## β-Sr2SiO4, (001) surface plane, terminated by Sr over O, from the bulk band edges
r2SCAN meta-GGA results
ionization energy: 4.45 eV

## CdGa4As4S (R3m), (11-20) surface, ending in CdGa4As4S over CdGa4As4S, from the bulk band edges
r2SCAN meta-GGA results
ionization energy: 5.17 eV

## Zr(AsO4)F (C2/m), (110) surface plane, terminated by F over O, from the bulk band edges
HSE06 hybrid DFT results
ionization energy: 10.26 eV

## BeAs2 (C2/c), (110) surface, ending in 2 As over BeAs, from the bulk band edges
HSE06 hybrid DFT results
ionization energy: 5.54 eV

## YZnAsO (P4/nmm), (101) surface plane, terminated by Y over ZnO, from the bulk band edges
HSE06 hybrid DFT results
ionization energy: 3.29 eV

## Hf7TiO16 (P-1), (001) surface plane, terminated by 2 O over HfTi, from the bulk band edges
r2SCAN meta-GGA results
ionization energy: 6.97 eV

## Li4Ga3Si3O12Br sodalite, (211) surface plane, terminated by O (out of LiO) over half a plane of Li and O, from the bulk band edges
r2SCAN meta-GGA results
ionization energy: 8.00 eV

## Ba2P7Cl (P2_1/m), (001) surface plane, terminated by P over P and Ba, from the bulk band edges
HSE06 hybrid DFT results
ionization energy: 4.86 eV